non-crystalline In–Ga–Zn oxide with [In]:[Ga]:[Zn] = 4:2:3, O atom (bonded to 2 In and 1 Zn; 2.85 Å from the defect) at an O vacancy holding one H (charge +1; as H on metal; the missing O was bonded to 2 In and 2 Zn; nearest metals In at 2.0 Å, Zn at 2.2 Å, In at 2.3 Å, Zn at 2.6 Å and In at 3.4 Å)
functional: r2SCAN
remark: not checked against measurements; a learned potential made the glass; without the cell's charged background, about 0.2 eV higher per unit of positive charge; with the core hole its sign may differ
initial-state chemical shift of the O 1s binding energy from its mean in the defect-free film: -0.15 eV
O 1s BE shift (initial state only, same atom, defective minus pristine): 0.17 eV

amorphous SiBCN with 8% H (modelled as Si28B24N54C8H10), reaction Si-C + NH3 → Si-NH2 + H-C of one molecule with one Si-C bond, at one 1.82 Å bond picked as typical, with the attacked Si bonded to 3 N and 1 C, and the leaving C to 2 B and 2 Si at angles of 104°, 111° and 119° to the bond
functional: PBE0-D3(BJ) on r²SCAN+rVV10 geometries
remark: the glass is a bond-switching model; this glass's gap and easiest reactions may be those of defects
calculated band gap at Γ of the host cell before the molecule is added: 4.09 eV
calculated Eg (supercell, Γ, pre-reaction complex): 4.13 eV
calculated zone-center band gap of the transition-state supercell: 4.07 eV
calculated band gap Eg of the simulation cell (Γ point, product): 4.14 eV

polar Pca2₁ ZrO2 containing La on 6.25% of cation sites together with compensating O-site vacancies on 1.56% of O sites, (001) film at +1% biaxial strain, one quasi-random Zr30La2O63 cell
functional: r2SCAN
remark: not checked against measurements
mean static k value at fixed strain: 28.4
film k value (static, out-of-plane, fixed strain): 30.8
mean optical dielectric constant: 4.97
low-frequency dielectric constant along [100], the long axis, at constant strain: 23.6
clamped static relative permittivity along b: 30.8
static dielectric constant parallel to the polarization axis c at constant strain: 30.8

gas-phase reaction SiMe3(NC4H8) + HF → SiMe3F + pyrrolidine, NC4H8: pyrrolidino
functional: transition-state theory on ωB97M-V//PBE0-D3(BJ)
remark: not checked against measurements; the barrier from the reactants' complex may be much higher
decadic logarithm of the rate per molecule (s⁻¹) at T = 200 °C with 100 Pa of the co-reactant: 1.2
decadic logarithm of the rate per molecule (s⁻¹) at T = 300 °C with 100 Pa of the co-reactant: 1.3
decadic logarithm of the rate per molecule (s⁻¹) at T = 400 °C with 100 Pa of the co-reactant: 1.4